1. ScIrFeGa (No. 216): DFT (PBEsol) second-order elastic constant C12 146.4 GPa, second-order elastic constant C44 95.17 GPa, maximum local spin moment 0.921 μB, ν_VRH 0.316, polycrystalline longitudinal elastic wave velocity v_l 5.159 km s⁻¹, polycrystalline shear wave velocity 2.674 km s⁻¹
2. AgAlO2 (Pna21): r2SCAN meta-GGA lowest q = 0 optical phonon frequency ν_opt (minus sign if imaginary) 48.94 cm⁻¹
3. Rb2CdF4 (I4/mmm), +0.8% biaxial strain in the (001) plane: DFT (PBEsol) (remark: without LO-TO splitting) maximum zone-center phonon frequency (no LO-TO splitting) 388 cm⁻¹
4. BaCaSi4 (No. 119): PET-OMat-S (machine-learned potential) second-order elastic constant C44 32.19 GPa, ν_VRH 0.241, polycrystalline longitudinal elastic wave velocity v_l 5.500 km s⁻¹, polycrystalline shear wave velocity 3.212 km s⁻¹, Debye characteristic temperature from elastic data 370.6 K
5. NaCuInGaTe4 (No. 82): DFT (PBEsol) cell volume per atom 31.6 A^3/atom
6. Ba2ZnCd (No. 225): SevenNet-0 (machine-learned potential) cell volume per atom 37.2 A^3/atom
7. tetragonal Pt2Si, -2.4% (100) biaxial strain: PET-OMAD-S (machine-learned potential) (remark: without LO-TO splitting) maximum zone-center phonon frequency (no LO-TO splitting) 378 cm⁻¹
8. RbAuH2I4 (I222): DFT-LDA enthalpy of formation -0.64 eV per atom